HSE06 hybrid DFT run on CsCl-type LiPd (space group Pm-3m, No. 221), +2% biaxial strain in the (111) plane (remark: without LO-TO splitting) finished: highest-frequency Γ mode without LO–TO splitting = 377 cm⁻¹
DD-r²SCANH run on CsCuCdS2 (space group Cmme, No. 67) finished: calculated band gap = 3.90 eV
PET-OMAD-S (machine-learned potential) run on 3C-SiC (space group F-43m) finished: G_VRH = 173.3 GPa, Young's modulus (Voigt–Reuss–Hill average) = 408.7 GPa, total energy with respect to the P63mc structure = -2.91 meV per atom, polycrystalline Poisson's ratio ν (Hill average) = 0.179, H_V (empirical estimate) = 26.16 GPa, polycrystalline longitudinal elastic wave velocity v_l = 11.74 km s⁻¹; vs expt.: shear modulus = 191 GPa (β), Young's modulus = 390 GPa (β, zincblende, approximate), Poisson's ratio = 0.19 (β), Vickers hardness = 2500 kgf/mm², or 24.52 GPa (β, pressureless-sintered dense commercial ceramic), longitudinal speed of sound = 11.2 km/s (cubic)
r2SCAN meta-GGA run on LuMoO4Br (space group P-1, No. 2), +1.6% uniaxial strain along [001], other dimensions held (remark: without LO-TO splitting) finished: highest-frequency Γ mode without LO–TO splitting = 953 cm⁻¹
PET-OMat-S (machine-learned potential) run on Ti3CuAl2 (space group P2/m) finished: G_VRH = 50.14 GPa, Young's modulus (Voigt–Reuss–Hill average) = 131.0 GPa, polycrystalline Poisson's ratio ν (Hill average) = 0.306, polycrystalline longitudinal elastic wave velocity v_l = 6.217 km s⁻¹, isotropic aggregate V_S = 3.287 km s⁻¹, θ_D from the mean sound velocity = 438.1 K
r2SCAN meta-GGA run on NbNiCuAl (space group F-43m, No. 216) finished: density of states N(E) averaged over approximately E_F ± 0.2 eV = 0.531 states/eV per atom, mean magnitude of the group velocity on the Fermi surface = 3.955 10⁵ m/s, G_VRH = 57.14 GPa, Young's modulus (Voigt–Reuss–Hill average) = 155.2 GPa, stiffness matrix element C11 = 221.9 GPa, stiffness matrix element C12 = 163.0 GPa
r2SCAN meta-GGA run on Y6InSnC2 (space group Fm-3m) finished: lowest ω_opt(Γ) (< 0 if imaginary) = 60.24 cm⁻¹
r2SCAN meta-GGA run on ZrCoAs (space group F-43m), +2.4% biaxial strain in the (001) plane, other dimensions held finished: avg. NN distance r_NN = 2.553 angstrom, minimum first-shell distance around Zr = 2.553 angstrom, first-shell Zr bond distance (max.) = 2.553 angstrom
SevenNet-0 (machine-learned potential) run on Hf2Ru6B (space group Fm-3m) finished: compression modulus = 236 GPa
r²SCAN+D3(BJ) run on MgHgGe2As4 (space group I-4, No. 82) finished: hole eff. mass (directional harmonic avg.) = 0.104 m0
r2SCAN meta-GGA run on Sc2RuAg2 (space group I4/mmm, No. 139) finished: E_f = -0.47 eV/atom
GGA-PBEsol run on Ni3Ga2Ge (space group P-3m1, No. 164) finished: average volume per atom = 12.0 Å^3/atom